B2GP-PLYP-D3(BJ)//ωB97X-D3(BJ) gives the gas-phase dissociative electron attachment e⁻ + GaFI2 → GaI2 + F⁻ (remark: not checked against measurements) a thermodynamic threshold energy at 0 K of 1.68 eV. B2GP-PLYP-D3(BJ)//ωB97X-D3(BJ) predicts that the gas-phase dissociative ionization e⁻ + SnMe3(CH2SiMe3) → SnMe3 + CH2SiMe3⁺ (rearranged) + 2 e⁻ (remark: not checked against measurements) has a thermodynamic threshold energy at 0 K of 9.50 eV. B2GP-PLYP-D3(BJ)//ωB97X-D3(BJ) predicts that the gas-phase dissociative electron attachment e⁻ + iPrOH → CH3CH(CH2)OH + H⁻ (parent molecule: isopropanol) (remark: not checked against measurements) has a thermodynamic threshold energy at 0 K of 3.74 eV. B2GP-PLYP-D3(BJ)//ωB97X-D3(BJ) predicts that the gas-phase dissociative ionization e⁻ + HfCl2(NMe2) → HfCl2 + NMe2⁺ + 2 e⁻ (remark: not checked against measurements; spin-contaminated; a ground state's spin is unsure; the ion is taken intact, though it has a lower isomer) has a thermodynamic threshold energy at 0 K of 13.02 eV. r2SCAN-D4//ωB97X-D3(BJ) gives the electron-impact fragmentation of YI2 gas into the cation YI⁺ and the atomic anion I⁻ (remark: not checked against measurements) a thermodynamic threshold energy at 0 K of 6.99 eV. B2GP-PLYP-D3(BJ)//ωB97X-D3(BJ) gives the gas-phase dissociative electron attachment e⁻ + Rh(allyl)(CO) → Rh(allyl)⁻ + CO (remark: not checked against measurements) a thermodynamic threshold energy at 0 K of 1.89 eV. CCSD(T)//ωB97X-D3(BJ) predicts that the gas-phase dissociative ionization e⁻ + Ru(C4H6)(CO) → Ru(CO) + 1,3-C4H6⁺ + 2 e⁻ (ligand: butadiene) (remark: not checked against measurements; some of this molecule's thresholds have a large triples correction) has a thermodynamic threshold energy at 0 K of 11.80 eV. ωB97M-V//ωB97X-D3(BJ) gives the gas-phase electron-impact dissociative ionization NbCl5(OH2) + e⁻ → H2O⁺ + NbCl5 + 2e⁻ (remark: not checked against measurements) a thermodynamic threshold energy at 0 K of 13.14 eV. r2SCAN-D4//ωB97X-D3(BJ) predicts that the gas-phase dissociative ionization e⁻ + NbBr5 → NbBr4⁺ + Br + 2 e⁻ (remark: not checked against measurements) has a thermodynamic threshold energy at 0 K of 9.68 eV. B2GP-PLYP-D3(BJ)//ωB97X-D3(BJ) predicts that the gas-phase dissociative electron attachment e⁻ + TaF5(NMe3) → TaF5⁻ + NMe3 (remark: not checked against measurements) has a thermodynamic threshold energy at 0 K of 0.45 eV. B2GP-PLYP-D3(BJ)//ωB97X-D3(BJ) predicts that the ion-pair process e⁻ + Mo(C2H4)(CO)3 → [Mo(C2H4)(CO)2]⁻ + [CO]⁺ + e⁻ (gas phase) (remark: not checked against measurements) has a thermodynamic threshold energy at 0 K of 14.96 eV. B2GP-PLYP-D3(BJ)//ωB97X-D3(BJ) predicts that the gas-phase dissociative electron attachment e⁻ + ZrF(OH) → ZrF⁻ + OH (remark: not checked against measurements; a ground state's spin is unsure; spin-contaminated) has a thermodynamic threshold energy at 0 K of 4.83 eV. CCSD(T)//ωB97X-D3(BJ) predicts that the gas-phase ion-pair formation e⁻ + EtCOMe → CH3CH2C(O)CH2⁺ (rearranged) + H⁻ + e⁻ (parent molecule: 2-butanone) (remark: not checked against measurements) has a thermodynamic threshold energy at 0 K of 10.00 eV. B2GP-PLYP-D3(BJ)//ωB97X-D3(BJ) gives the gas-phase dissociative ionization e⁻ + Rh(C5Me5) → Rh⁺ + C5Me5 + 2 e⁻ (remark: not checked against measurements; an atom's spin-orbit lowering may be too small) a thermodynamic threshold energy at 0 K of 10.50 eV. ωB97M-V//ωB97X-D3(BJ) gives electron-impact ion-pair formation of V⁺ and Br⁻ from gas-phase VBr (remark: not checked against measurements) a thermodynamic threshold energy at 0 K of 6.99 eV. ωB97M-V//ωB97X-D3(BJ) gives dissociative ionization of gaseous TiF4(C2H4) to TiF4⁺ + C2H4 + 2e⁻ by electron impact (remark: not checked against measurements) a thermodynamic threshold energy at 0 K of 14.53 eV. ωB97M-V//ωB97X-D3(BJ) gives the reaction GaH(NH3)(g) + e⁻ → GaH⁻(g) + NH3(g) (remark: not checked against measurements) a thermodynamic threshold energy at 0 K of 0.32 eV. B2GP-PLYP-D3(BJ)//ωB97X-D3(BJ) gives the gas-phase dissociative ionization e⁻ + B(tBu)Cl2 → B(tBu)Cl + Cl⁺ + 2 e⁻ (remark: not checked against measurements) a thermodynamic threshold energy at 0 K of 18.04 eV. r2SCAN-D4//ωB97X-D3(BJ) gives the gas-phase dissociative electron attachment e⁻ + GaHMeCl → GaMeCl⁻ + H (remark: not checked against measurements) a thermodynamic threshold energy at 0 K of 1.45 eV. PBE0-D3(BJ)//ωB97X-D3(BJ) predicts that the gas-phase ion-pair formation e⁻ + SnClBr2 → SnBr2⁺ + Cl⁻ + e⁻ (remark: not checked against measurements) has a thermodynamic threshold energy at 0 K of 7.87 eV. PBE0-D3(BJ)//ωB97X-D3(BJ) gives the gas-phase ion-pair formation e⁻ + HfMe2 → HfMe⁺ + CH3⁻ + e⁻ (remark: not checked against measurements; the spin-orbit correction may lower a closed shell slightly too much) a thermodynamic threshold energy at 0 K of 9.48 eV. PBE0-D3(BJ)//ωB97X-D3(BJ) gives the gas-phase dissociative ionization e⁻ + Si(OMe)3(OiPr) → Si(OMe)2(OiPr) + OCH3⁺ (rearranged) + 2 e⁻ (remark: not checked against measurements) a thermodynamic threshold energy at 0 K of 12.39 eV. B2GP-PLYP-D3(BJ)//ωB97X-D3(BJ) gives the gas-phase dissociative electron attachment e⁻ + AlCl(NMe3) → Al(NMe3) + Cl⁻ (remark: not checked against measurements) a thermodynamic threshold energy at 0 K of 1.63 eV. ωB97M-V//ωB97X-D3(BJ) predicts that the gas-phase dissociative electron attachment e⁻ + Ag(PMe3) → Ag⁻ + PMe3 (remark: not checked against measurements) has a thermodynamic threshold energy at 0 K of -0.63 eV.